Simulation summary

- clean (110)-oriented GaAs surface, reaction H2S(g) → SH* + H* (dissociative adsorption; SH goes to the Ga atom and H to the As atom) at two top atoms that face each other across a trough (bare Ga and bare As), surface supercell of 1.35 nm²: r2SCAN+rVV10 TS distance between the S and Ga atoms that become bonded 2.36 Å, TS distance between the H and As atoms that become bonded 1.70 Å, TS bond length of the S–H bond that is cleaved 1.86 Å, lower limit of the transition-state imaginary frequency 376 cm⁻¹